## trigonal Ni-In compound Ni2In3 (P-3m1), Li dopant on a Ni site (Li_Ni), 1/12 substitution
SOGGA results
substitution energy E_sub: 0.12 eV

## Ti8CN4 (P-4m2), Hf substituting for Ti (site 4 of 4), 1 in 16
r2SCAN meta-GGA results
substitution energy E_sub: 0.22 eV

## V2AlC MAX phase (P63/mmc), Si substituting for C, 1 in 8
LAK results
remark: doubtful: it includes the strain energy of another functional's geometry
substitution energy E_sub: 4.30 eV

## LaAt3, Br substituting for At (2-fold site) in a sheet, 1 in 24
PET-MAD-S 1.6 (machine-learned potential) results
substitution energy E_sub: -0.89 eV

## D019 InTi3, Al dopant on a Ti site (Al_Ti), 1/18 substitution
OFR2 results
remark: doubtful: it includes the strain energy of another functional's geometry
substitution energy E_sub: -0.19 eV

## Mg2C3 (Pnnm), Ta substituting for Mg, 1 in 16
MACE-MPA-0 (machine-learned potential) results
substitution energy E_sub: 0.35 eV

## rhombohedral Sc2AsSb (R-3m), Ge dopant on a Sb site (Ge_Sb), 1/7 substitution
PET-MAD-S 1.6 (machine-learned potential) results
substitution energy E_sub: 0.96 eV

## orthorhombic Ir-Au-Zn compound Ir2AuZn4 (Cmmm), Al dopant on a Zn site (Al_Zn) (11-fold site), 1/16 substitution
r²SCAN+SOC results
remark: doubtful: it includes the strain energy of another functional's geometry
substitution energy E_sub: -1.01 eV

## tetragonal PbSe2 (lead diselenide) (I4/mcm), Sb dopant on a Se site (Sb_Se), 1/16 substitution
PET-OMat-S (machine-learned potential) results
substitution energy E_sub: 0.83 eV

## Sc2Pd4ZnIn (R-3m), Ta substituting for Sc, 1 in 8
WC results
remark: doubtful: it includes the strain energy of another functional's geometry
substitution energy E_sub: 1.92 eV

## tetragonal Zr4NiGe (zirconium nickel germanide) (I422), Sb dopant on a Ge site (Sb_Ge), 1/4 substitution
AM05 results
remark: doubtful: it includes the strain energy of another functional's geometry
substitution energy E_sub: 0.43 eV

## trigonal SrH12O6Cl2 (P321), Te dopant on a Cl site (Te_Cl), 1/4 substitution
HSE06 hybrid DFT results
substitution energy E_sub: 3.31 eV

## monoclinic Ru-Cu compound Ru3Cu8 (C2/m), Ag dopant on a Ru site (Ag_Ru) (next to 11 Cu and 1 Ru), 1/9 substitution
HSE06 hybrid DFT results
remark: doubtful: it includes the strain energy of another functional's geometry
substitution energy E_sub: -0.44 eV

## tetragonal Rh-Cu compound Rh3Cu (I4/mmm), Li dopant on a Cu site (Li_Cu), 1/8 substitution
MACE-MPA-0 (machine-learned potential) results
substitution energy E_sub: -0.46 eV

## α-gallium mononitride, Ni dopant on a Ga site (Ni_Ga), 1/18 substitution
HSE06 hybrid DFT results
remark: doubtful: it includes the strain energy of another functional's geometry
substitution energy E_sub: 2.59 eV

## zinc orthosilicate-II, Ca dopant on a Zn site (Ca_Zn), 1/8 substitution
SOGGA results
substitution energy E_sub: -3.18 eV